{"compound": "gallium(III) arsenide", "system": "complex formed by Mg replacing Ga and the Li interstitial, charge 0, C2v symmetry, local vibrational mode: the highest of 6, shared by the defect's Mg and Li", "method": "PBEsol at r²SCAN's lattice", "vibrational wavenumber in the harmonic approximation using a cell with 64 sites and a single k point [cm^-1]": 386}
{"compound": "hafnium dioxide", "space_group": "No. 29", "system": "C replacing O, charge state -2, 4-fold coordinated O site, C1 symmetry", "method": "r2SCAN", "mean C–Hf distance (defect C to 4 Hf neighbours) [angstrom]": 2.104, "total magnetic moment (spin contribution) [μB]": 0}
{"compound": "SiO2/Si(001) stack", "system": "added Sb atom (bonded to 3 O at 1.92 to 1.98 Å; 3.0 Å into the amorphous SiO2 from the interface) at a Si dangling bond (backed by three O) with Sb in place of the Si (charge 0; 3.0 Å into the amorphous SiO2 from the interface) in a stack", "method": "r²SCAN ΔSCF on HSE06 geometries", "remark": "atoms' shifts narrowly missed their lab check; one small model of the interface; a final state kept from drawing electrons into an empty level", "difference of the Sb 3d binding energy from that of gaseous SbH3 (the solid's counted from the valence band maximum of Si, and the gas's from the vacuum level) [eV]": -4.70}
{"compound": "Si0.5Ge0.5(100)-2×1 passivated with one chlorine atom per dimer atom", "system": "one impact of a neutral 35 eV Ar atom, perpendicular impact 0.1 Å from the topmost atom (Cl), trajectory 0.10 Å from Cl at +2.0 Å relative to the top and 0.75 Å from Ge at the top, substrate T = 0 K, depth referenced to the highest host atom, negative values above it", "method": "r²SCAN molecular dynamics", "remark": "one trajectory, not a mean", "r(projectile–nearest atom) at t = 1 fs [angstrom]": 3.67, "r(projectile–nearest atom) at t = 6 fs [angstrom]": 3.02, "r(projectile–nearest atom) at t = 11 fs [angstrom]": 2.38, "r(projectile–nearest atom) at t = 16.2 fs [angstrom]": 1.77, "r(projectile–nearest atom) at t = 21.4 fs [angstrom]": 1.45, "r(projectile–nearest atom) at t = 25.9 fs [angstrom]": 1.64}
{"compound": "gallium(III) phosphide", "system": "Hg replacing Ga, charge 0, spin 1/2, about Cs symmetry, nucleus: Ga with 4 P at 2.33 to 2.37 Å, 2.33 Å from the atom with the most spin", "method": "DD-PBE0 on HSE06 geometries", "remark": "probably depends on the cell's size; sensitive to the k-mesh", "spin density integrated over the atom's Voronoi cell [electrons]": 0.001}
{"compound": "Ge(111), with one H on each top Ge atom", "system": "band of the torsion of CH3 bonded to N (mixed with the skeletal bend at Hf bonded to Ge and three N; Hf-N stretch of N bonded to two C and Hf; 5 modes per cell) at the reacting site after the step Ge-H* + Hf(NMe2)4 → Ge-Hf(NMe2)3* + HNMe2, 1.2 nm² cell", "method": "r²SCAN+rVV10", "remark": "the product may have lower forms", "contribution of the assigned motion to the band [%]": 57}
{"compound": "bare monoclinic ZrO2(-111)", "system": "O atom (bonded to H and O; donating an H bond to O) of intact adsorbed H2O2, coverage 0.75 per nm²", "method": "PBEsol ΔSCF on r²SCAN+rVV10 geometries", "remark": "not checked against measurements; at best metastable, as a reacted form is lower; less sure, as electrons probably drifted into a level that the hole pulls down", "O 1s core-level shift (CLS) referenced to the O with H and O as bonded neighbors in isolated gas-phase H2O2 [eV]": -2.87}
{"compound": "hydroxylated α-Al2O3(0001) surface with 15.3 bridging OH groups per nm²", "system": "O atom (bonded to C and Hf; accepting an H bond from O; one of 4 alike) of intact adsorbed Hf(OEt)4, surface concentration Γ = 0.73 nm⁻²", "method": "PBEsol ΔSCF on r²SCAN+rVV10 geometries", "remark": "not checked against measurements", "core-level O 1s binding-energy shift (relative to O bonded to C and Hf in gaseous Hf(OEt)4, a mean over 4 such atoms) [eV]": -0.81}
{"compound": "MoBr4* + SiH3* → MoBr3* + SiH3Br* on Si-terminated h-MoSi2(10-11)", "method": "harmonic transition-state theory on RPBE//rev-vdW-DF2", "remark": "the surface itself rearranges; the path's real top is probably higher; only an estimate, as no saddle converged; further bonds break past the saddle", "base-10 logarithm of the per-site forward rate constant in s⁻¹ at 200 °C and unit coverages": 8.0, "base-10 logarithm of the per-site forward rate constant in s⁻¹ at 300 °C and unit coverages": 8.8, "base-10 logarithm of the per-site forward rate constant in s⁻¹ at 400 °C and unit coverages": 9.4, "log10(k_rev/s⁻¹) at 300 °C, per site at unit coverages": 8.9}
{"compound": "W replacing Al at the coincidence interface between Al3Sc(111) and Ti(0001)", "system": "solute coverage 1 atom per 0.87 nm², 1:4 coincidence cell, 0° rotation, Ti strained -1.6% and -1.6%", "method": "r2SCAN", "remark": "not checked against measurements; an idealized interface, with no sites tried inside the Ti", "solute segregation energy to the energetically preferred site from a substitutional site in bulk Al3Sc (negative if bound) [eV]": -0.09}
{"compound": "aluminum nitride", "system": "complex formed by Sc replacing Al and a vacant N site, charge 0, spin 1/2, about Cs symmetry, nucleus: Al with 4 N at 1.87 to 1.90 Å, 5.35 Å from the atom with the most spin, mean of 2 alike", "method": "HSE06", "aluminum-27 nuclear quadrupole coupling eQV_zz/h [MHz]": 2.06, "EFG asymmetry parameter η": 0.22, "spin density integrated over the atom's Voronoi cell [electrons]": 0.008, "net s-electron spin within the atom's projector augmented-wave sphere [electrons]": 0.003, "site-projected net spin of p character (PAW sphere) [electrons]": 0.003, "integrated d spin density inside the atomic PAW sphere [electrons]": 0.001}
{"compound": "reactant complex for gas-phase abstraction from RhH(CO)4 by atomic chlorine to give Rh(CO)4 and HCl", "system": "calculated as a doublet", "method": "PW6B95-D3(BJ)//ωB97X-D3(BJ)", "remark": "not checked against measurements", "H_rel (298 K, separated reactants as zero) [kJ mol⁻¹]": -111.8}
{"compound": "ZrCp(NMe2)3 adsorbed on α-cristobalite SiO2(101) with 4.9 F per nm²", "system": "coverage 0.61 per nm², reacted: split into ZrC9H17N2F (with F from the surface, unbound) and C2H6N (on Si), 1 Zr-N bond opened", "method": "RPBE-D3//r²SCAN+rVV10", "remark": "not checked against measurements; other products may be lower", "E_ads for reactive adsorption from the gas phase (negative if exothermic) [eV]": -1.29}
{"compound": "Si dangling bond backed by Si_2O, with added OH, in the interface region of HfSiO4 on a Si(001) substrate", "system": "depth 0.6 Å in the Si, lower (001) face against HfSiO4, interface 2", "method": "HISS", "remark": "one site in one model; the site was built around H, so may be tight; a lower structure may be missing; not checked against measurements", "Eb (positive if bound) relative to an isolated OH radical at fixed charge 0 [eV]": 4.97, "OH binding energy (positive = bound), free-radical reference, Fermi level at the top of the Si valence band [eV]": 4.49, "binding energy (positive if bound) relative to a free OH radical, Fermi level at mid-gap of Si [eV]": 4.97, "energy released on binding a free OH radical, Fermi level at the conduction band minimum of Si [eV]": 4.97}
{"compound": "reaction Ti(CH3CH(CH3)O)4* → Ti(CH3CH(CH3)O)3(CH3C(CH3)O)* + H* on Si-terminated C54-TiSi2(111) precovered with 7.7 Cl per nm²", "system": "surface cell area 1.82 nm²", "method": "r²SCAN+rVV10//rev-vdW-DF2", "remark": "the same calculation in rev-vdW-DF2 missed its lab check on clean surfaces' barriers; the surface itself rearranges; the layer rearranges into a higher form than its reference, and a lower one may exist; may include a further rebuilding of the surface; any barrier to entering the layer is left out", "energy of the activated complex relative to the reactant in the gas phase [eV]": 0.64}
{"compound": "Ga substituting for W in amorphous W4N", "system": "site-averaged", "method": "RPBE on r²SCAN geometries", "remark": "not checked against measurements; a learned potential made the glass", "substitution energy relative to bulk Ga and bulk W [eV]": 0.16}